According to DFT-HSE06, LiSrBi (Pnma) (carriers: both) has a least vertical distance from the holes' band to the next, near its edge, in HSE06 of 0.10 eV.